Compound; Space group; Case; Functional; Remark; Result
gaseous WBr5; -; name: tungsten pentabromide; ωB97X-D3(BJ); -; "shortest W–Br bond length (central atom to ligand) 2.353 angstrom; maximum centre-to-ligand W–Br distance 2.437 angstrom; smallest ∠(Br–W–Br) 88 deg; maximum Br-W-Br angle 173 deg"
the gas-phase addition RuO4 + NH3 → RuO2(NH2O)(OH); -; -; CCSD(T)//ωB97X-D3(BJ); "not checked against measurements; a large T1 diagnostic; part of the path wasn't followed, so the barrier may be higher; its basis overbinds saddles with such heavy atoms, so the barrier is probably too low"; activation enthalpy at 298 K relative to the separated reactants on the singlet surface 97.2 kJ/mol
4H-SiC(0001) surface with one OH on every topmost Si atom, after substitution of Cl for 3.1 OH per nm²; -; reaction OH(surface) + 1/2 Cl2(g) → Cl(surface) + 1/2 O2(g) + 1/2 H2(g), 0.98 nm² surface cell; HSE06//r2SCAN+rVV10; "r2SCAN+rVV10 missed its lab check on metals; on the hexagonally stacked one of this polytype's two terraces; the starting surface has a lower form"; mean energy of reaction for building up this coverage from zero 2.10 eV
reaction SiFN(CH3)2* → N(CH3)2* + SiF* on Ru/Si-terminated CsCl-type RuSi(110); -; -; r2SCAN+rVV10//rev-vdW-DF2; not checked against measurements; reaction energy with each species adsorbed separately 0.92 eV
IGZO (InGaZnO4); P2/m; point defect Va_In, with an ordered cation distribution, In sublattice site surrounded by 6 O at 2.19 Å on average, net spin moment 1 μB when the charge is -2 and 0 μB when it is -3; hybrid DFT (HSE06); such energies were too low in their lab check; "vertical emission energy for radiative electron capture at charge state -2 0.33 eV; vertical absorption energy for exciting an electron from the defect at charge -3 to the conduction band 2.45 eV; photon energy of vertical emission on hole capture at charge -3, if radiative 0.57 eV; vertical photoionisation energy for hole release from charge state -2 2.69 eV"
bare β-Si3N4(0001); -; "band of the N-C stretch of CH2 bonded to C and N (mixed with the rock of CH3 bonded to C; the 3rd highest in wavenumber of 3 such; one mode per cell) at the reacting site after the step Hf(NEtMe)4 → Hf(NEtMe)3* + NEtMe*, 1.5 nm² cell"; DFT (PBEsol); "such values missed their lab check in r2SCAN+rVV10; the product may have lower forms"; harmonic vibrational frequency 816 cm-1
amorphous HfO2 with 6.7 OH/nm²; -; "(cyclopentadienyl)tris(dimethylamido)hafnium adsorbed on a full inhibitor layer of methanethiol (bound by MeSH + OH* → CH3S* + H2O; 3.3 per nm²), 1.19 nm² supercell"; ωB97M-V//r2SCAN+rVV10; "not checked against measurements; one patch of a glass that a learned potential made"; molecular adsorption energy (negative if bound) -1.17 eV
zinc-blende Si0.5Ge0.5; -; point defect C_i, alloy with ordered site occupancies, energetically preferred defect structure taken separately for each charge; hybrid DFT (HSE06); not checked against measurements; "defect relaxation volume in charge state -1 at E_F = E_VBM 8.3 Å^3; relaxation volume ΔV_rel of the -1 charge state, Fermi energy at the conduction band edge 11.2 Å^3; lowest (most negative or least positive) strain derivative of the formation energy among defect orientations, (001) biaxial tension, charge state -1, Fermi level at the valence band maximum -151 meV/%; max. slope of formation energy vs. (001) biaxial tensile strain across orientational variants of the defect, q = -1, E_F = VBM 129 meV/%; dE_f/dε for uniaxial stress ∥ [110] (ε > 0 in tension, q = -1, E_F = E_VBM, min. over orientations) -75 meV/%; maximum strain derivative of the defect formation energy over orientations, uniaxial tension along [110], charge state -1, Fermi level at the VBM 114 meV/%"
transition state for the gas-phase protolysis reaction ZrF4 + HCOOH → Zr(HCOO)F3 + HF; -; singlet PES; ωB97X-D3(BJ); -; "distance between the H and F atoms of the bond being made 0.99 angstrom; MBO of the forming H–F bond 0.79"
(Sc, Nb) co-doped CaTiO3 perovskite (1 Sc and 1 Nb on Ti sites per 8 f.u.); -; lowest-energy configuration found, zero stress, space group P1, pseudocubic axes a ≤ b ≤ c, single-domain response at 0 K and constant strain; DFT-LDA; "the same calculation in r2SCAN+rVV10 missed its lab check; the cell is polar, so this may be a frozen ferroelectric's response; r2SCAN+rVV10 overestimates undoped CaTiO3's permittivity"; "differential permittivity along a averaged over fields from −1 to +1 MV/cm 123; a-axis polarisation induced by a field of 1 MV/cm in the less polarisable sense 9.51 μC cm⁻²; stored energy density ∫E dP from 0 to 1 MV/cm along a, in the stiffer sense 4.24 J/cm³; induced dipole moment per unit volume along a at 1 MV/cm (softer bias polarity) 12.05 μC cm⁻²; capacitive energy density at an a-axis electric field of 1 MV/cm with the softer polarity 4.59 J/cm³"
a-In-Zn-O (cation ratio In:Zn = 1:3); -; "O atom (bonded to 1 In and 3 Zn; 2.73 Å from the defect) (the lower in coupling of 2 such) at an O vacancy holding two H (charge 0; as two H on metals; the missing O was bonded to 2 In and 2 Zn; nearest metals Zn at 1.9 Å, Zn at 2.3 Å, In at 2.4 Å, In at 2.6 Å and Zn at 2.7 Å)"; HSE06 on r2SCAN geometries; "such values missed their lab check; a learned potential made the glass; includes a lasting rearrangement of the glass"; nuclear quadrupole coupling constant C_Q of ¹⁷O -2.90 MHz
dehydrated a-SiO2 (1.4 free OH nm⁻², strained and exposed Si); -; reaction O-H* + PH3 → O-PH2* + H2, A = 1.45 nm², P = 10 Pa; transition-state theory on ωB97M-V//r2SCAN+rVV10; "r2SCAN+rVV10 missed its lab check on sticking probabilities; one patch of a glass that a learned potential made; other bonds change too; the slab has a lower form; with estimated vibrations"; "log10 of net reaction events per site per second at 150 °C, disregarding competing reactions -33.0; log10 of net reaction events per site per second at 250 °C, disregarding competing reactions -26.7; log10 of net reaction events per site per second at 350 °C, disregarding competing reactions -22.4; log10 of net reaction events per site per second at 450 °C, disregarding competing reactions -19.2"
Ti(CH3)Cp adsorbed on Si-terminated C54-TiSi2(111); -; -; rev-vdW-DF2; -; "net Bader charge of the adsorbate 0.41 e; adsorption-induced work function change at a coverage of one adsorbate per 1.36 nm² -0.50 eV; ω_max of the adsorbate (harmonic) 3164 cm-1"
the gas-phase reaction GeH3(OEt) → GeH2 + EtOH; -; -; CCSD(T)//PBE0-D3(BJ); not checked against measurements; single-step barrier height in enthalpy at 298 K 232.7 kJ/mol
rock salt-type GaN:Er (16.7% of cations); -; no applied stress, one SQS realization with cell contents Ga40Er8N48; r2SCAN+rVV10; not checked against measurements; a lattice parameter 4.404 angstrom
hydroxylated monoclinic ZrO2(-111), with 4.5 bridging OH per nm²; -; "Zr atom (in C2H7NOZr; bonded to O and N, and to 3 O of the surface) of the adsorbed product of the step (O)2Zr(NMe2)2* + H2O → (O)2Zr(NMe2)(OH)* + HNMe2 (earlier: Zr(NMe2)4 binds at O-H and loses NMe2 as HNMe2, then the grafted group loses NMe2 as HNMe2 to another O-H), coverage 0.75 per nm²"; HSE06 ΔSCF on r2SCAN+rVV10 geometries; "not checked against measurements; the product may have lower forms; less sure for a transition metal in a compound"; core-level Zr 3d5/2 binding-energy shift (relative to Zr bonded to 4 N in gaseous Zr(NMe2)4) 0.52 eV